Calculated properties

PBEsol+DMFT run on Cr5Te6Se2 (C2/m, no. 12), vanadium substituting for chromium (next to 1 Cr, 1 Se and 5 Te), 1 in 10 finished: largest lasting moment of a d shell in the paramagnet = 3.452 μB, largest instantaneous moment of a d shell = 3.665 μB
r²SCAN+D3(BJ)-ATM run on VNbO4 (C2/m), (110) surface, 11.0 Å film finished: largest spin moment on one atom = 1.590 μB
DFT-r2SCAN run on Sn2GeSi (P63mc), Sb substituting for Sn (next to 1 Ge and 3 Sn), 1 in 16 finished: lattice constant a = 4.265 Å, lattice constant c = 14.26 Å, mean distance from the doped site to its 4 nearest neighbours = 2.768 Å, change in volume per atom = 0.267 %
DFT-r2SCAN run on VNi (P4/nmm, no. 129), (001)-oriented surface, 10.8 Å film finished: mean distance to the nearest neighbour = 2.430 Å, distance between the film's outermost nuclei = 9.306 Å, shortest distance between two atoms = 2.426 Å
DFT-HSE06 run on Ta6VC7 (R-3m, no. 166), niobium substituting for tantalum (Nb_Ta) (site 3 of 3), 16.7% Nb finished: density of states within about 0.4 eV of the Fermi level = 0.295 states/eV per atom
DFT-HSE06 run on Sr2MgZnBi4 (C2, no. 5), neutral magnesium vacancy (V_Mg), 32-atom cell, from the pure elements (remark: doubtful: it includes the strain energy of another functional's geometry) finished: formation energy = 1.51 eV
DFT-PBEsol run on BC8 Si, substitutional rhodium (Rh_Si), 1 in 64 finished: calculated gap between filled and empty levels = 0.000 eV
PET-OMat-S (machine-learned potential) run on LaGaSe2 (Pmc2_1, no. 26), (010)-oriented surface, 11.6 Å film finished: surface energy = 0.61 J/m²